First-principles data

* Ga8P5Sb3 [R3, rhombohedral], V(Ga)^{0} center (next to 4 P), 32-atom cell, from the pure elements: DFT (PBEsol) formation enthalpy 2.3 eV
* AlNi2Nb [P63/mmc, hexagonal], Zn(Al) center, 1 in 8: r2SCAN meta-GGA lattice parameter along the a axis 4.017 Å, c-axis length 7.667 Å, average nearest-neighbor distance at the 6-coordinate dopant site 2.428 Å, relative variation of the volume per atom -0.116 %